Simulation summary

* O16 Pt1 Si7 [C2]: r²SCAN shear modulus 35 GPa, Young's modulus 82 GPa
* O5 Y2 Zr1 [C2/c], (3 1 0) face: r²SCAN semilocal ionisation energy 6.61 eV, semilocal electron affinity 2.74 eV
* Au1 Fe1 Pd6 [P4/mmm], (1 1 2) face: r²SCAN (remark: on (112), S next to Fe and Pd, H to Au and Pd) energy of H2S's fragments side by side in r2SCAN -1.62 eV
* In2 S2 Te1 [I4_1md]: r2SCAN with spin-orbit coupling share of Rashba's pattern in the conduction edge's spins in r2SCAN 100 %, share of the conduction edge's spins on one axis in r2SCAN 50 %, overall share of the conduction edge's spins on one axis in r2SCAN 50 %, valley splitting of the valence edge in r2SCAN 0.000 meV